DFT results

crystal, symmetry, case, theory, energy of formation [eV per atom]
Sb4S2TeSeI4, "Pm, monoclinic", "superlattice, 1/1 stacking", PET-MAD-S 1.6+D3(BJ) (machine-learned potential), -0.48